{"formula": "SnZnSeTe", "sg": "P63mc", "case": "sheet, 1 layer", "xc": "r2SCAN+rVV10", "computed E_g [eV]": 1.58}